At the rev-vdW-DF2 level, adsorbed MoO2Br2 on Mo(111) shows a shortest bond between an Mo atom of the adsorbate and an Mo atom of the surface of 2.62 Å, a minimum adsorbate–surface Br–Mo distance of 2.67 Å, a minimum adsorbate–surface O–Mo distance of 1.86 Å, a longest molybdenum-bromine bond length in the adsorbate of 2.76 Å and a longest molybdenum-oxygen bond length in the adsorbate of 2.01 Å.
According to rev-vdW-DF2, the reaction C2H4* → 2 CH2* on Ru(0001) (remark: not checked against measurements) has a reaction energy relative to isolated adsorbed species, without coadsorbate interactions of -0.09 eV.
At the RPBE ΔSCF on r2SCAN+rVV10 geometries level, a Mo atom (bonded to 6 F, and to Ti of the surface) of intact adsorbed MoF6 on TiN(111) with a mixed O/OH termination (O:OH = 2:1) filling all sites of the next N layer (surface coverage 1.08 nm⁻²) (remark: not checked against measurements; an idealized termination; may be in another magnetic state; a bond of the surface opens; less sure for a transition metal in a compound) shows a ΔEB(Mo 3d5/2) relative to Mo bound to 6 F in MoF6(g), with the adsorbate-free work function φ added to the Fermi-referenced EB of -10.06 eV.
According to ωB97M-V//ωB97X-D3(BJ), gaseous In(allyl)3 (name: tris(allyl)indium) (remark: not checked against measurements) has a vertical ionization energy of 7.84 eV, an IP_ad of 7.02 eV, an electron affinity (vertical) of 0.10 eV, an EA (adiabatic) of 0.99 eV and a VDE of the anion of 1.58 eV.